non-crystalline InGaZnO4, In atom (with a share of the trapped electrons; neighbours O at 2.16, 2.16, 2.21 and 2.29 Å; nearest metal Zn at 2.79 Å; 1.71 Å from the defect) at an O vacancy (charge 0; the missing O was bonded to 1 In and 3 Zn; nearest metals Zn at 1.6 Å, In at 1.7 Å, Zn at 1.8 Å, Zn at 2.8 Å and Zn at 3.3 Å)
functional: r2SCAN ΔSCF
remark: not checked against measurements; a learned potential made the glass; includes a lasting rearrangement of the glass
In 3d core-level shift (CLS) from the mean In binding energy in the pristine film: -0.52 eV